Within r2SCAN, ordered MgS0.2Te0.8 (I-4) is found to have a hole mass (harmonic mean over directions) of 0.641 m_e.
B2 Ba1 Cd1 O6 Sr1 (Cm) was studied in PBEsol (remark: doubtful), where its hole mass (harmonic mean over directions) equals 1.363 m_e.
K1 Na1 Rb1 Sb1 (F-43m) was studied in r2SCAN, where its hole mass (harmonic mean over directions) equals 0.408 m_e.
Within r2SCAN, S1 Sc1 Te3 Tl2 Y1 (Pm) is found to have a hole mass (harmonic mean over directions) of 0.268 m_e.
Within PBEsol, Ag2 Cs1 F6 Rh1 (R-3) (remark: doubtful) is found to have a hole mass (harmonic mean over directions) of 7.411 m_e.
Ba4 S7 Se1 Sn2 (P1) was studied in PBEsol+D3(BJ) (remark: doubtful), where its hole mass (harmonic mean over directions) equals 0.627 m_e.
Within PBEsol, Bi2 Ca1 Cs2 Mg1 (P-4m2) is found to have a hole mass (harmonic mean over directions) of 0.663 m_e, a shear modulus (Hill average) of 9.69 GPa, a Young's modulus (Hill average) of 24.51 GPa, an elastic constant C11 of 36.96 GPa and an elastic constant C12 of 8.11 GPa.
O4 Si1 Zn2 (Cmc2_1) was studied in PBEsol, where its hole mass (harmonic mean over directions) equals 1.105 m_e and its highest zone-centre vibration of the computed cell equals 801.6 cm⁻¹.
Within AM05, Li2 Lu1 S3 Se1 Y1 (Pm) is found to have a hole mass (harmonic mean over directions) of 0.834 m_e.
Ca2WO5 (C2/c) was studied in SOGGA, where its hole mass (harmonic mean over directions) equals 2.055 m_e.
Within LDA+SOC, Br6 Cs1 La1 Na2 (R3) (remark: doubtful) is found to have a hole mass (harmonic mean over directions) of 1.937 m_e.
Br1 Cl2 P1 (P1) was studied in TASK, where its hole mass (harmonic mean over directions) equals 0.721 m_e.
BaGa2Se4 (I4/m) was studied in PBEsol (remark: doubtful), where its hole mass (harmonic mean over directions) equals 0.659 m_e.
Au1 Cs1 Mg1 Se2 (P2/c) was studied in r2SCAN (remark: doubtful), where its hole mass (harmonic mean over directions) equals 0.557 m_e.
Within r2SCAN+D3(BJ)-ATM, Ca1 Cd1 Te4 Zn2 (R3m) is found to have a hole mass (harmonic mean over directions) of 0.424 m_e.
Y2ZnGeN4 (I-4) was studied in r2SCAN+D3(BJ)-ATM, where its hole mass (harmonic mean over directions) equals 2.044 m_e.
Ba2 Nb2 O7 (C2/m) was studied in r2SCAN, where its hole mass (harmonic mean over directions) equals 2.764 m_e.
Within r2SCAN, Cl1 H2 S2 Y1 (P2_1/m) (remark: doubtful) is found to have a hole mass (harmonic mean over directions) of 0.946 m_e.
Within PBEsol, NaLiTiTeO6 (R3) (remark: doubtful) is found to have a hole mass (harmonic mean over directions) of 3.688 m_e.
Na3 Po2 Se2 Ta1 (Fmm2) was studied in PBEsol, where its hole mass (harmonic mean over directions) equals 0.363 m_e, its shear modulus (Hill average) equals 7.01 GPa, its Young's modulus (Hill average) equals 18.74 GPa, its Poisson's ratio (Hill average) equals 0.336 and its longitudinal speed of sound in a polycrystal equals 2.213 km/s.
Within r2SCAN, Al1 I3 Na2 (Immm) is found to have a hole mass (harmonic mean over directions) of 0.447 m_e.
CsInTe2 (I-4m2) was studied in r2SCAN, where its hole mass (harmonic mean over directions) equals 0.860 m_e.
B2 Ga1 In1 N5 Sc1 (Cm) was studied in PBEsol (remark: doubtful), where its hole mass (harmonic mean over directions) equals 0.689 m_e.
Cd2 Pb1 S3 (Imm2) was studied in LDA (remark: doubtful), where its hole mass (harmonic mean over directions) equals 1.144 m_e.
Within LDA, Cu1 K1 Na4 O2 Se1 (P4/mmm) is found to have a hole mass (harmonic mean over directions) of 1.043 m_e.
Mg4TeS2Se (Pmm2) was studied in OFR2 (remark: doubtful), where its hole mass (harmonic mean over directions) equals 0.693 m_e.
Within PBEsol, BaCu2HfS4 (I222) is found to have a hole mass (harmonic mean over directions) of 0.517 m_e.
Ag1 Cl3 Na2 (Immm) was studied in r2SCAN+rVV10, where its hole mass (harmonic mean over directions) equals 1.444 m_e.
Within PBEsol, BaBiSbO6 (P312) (remark: doubtful) is found to have a hole mass (harmonic mean over directions) of 4.409 m_e.
Ba1 O3 Sr2 (Immm) was studied in HSE06 (remark: doubtful), where its hole mass (harmonic mean over directions) equals 1.345 m_e.
Within GLLB-SC, Mg2SeTe (R-3m) is found to have a hole mass (harmonic mean over directions) of 0.364 m_e.
Li2 S4 Si1 Zn1 (Pmn2_1) was studied in LDA+U (remark: doubtful), where its hole mass (harmonic mean over directions) equals 1.264 m_e.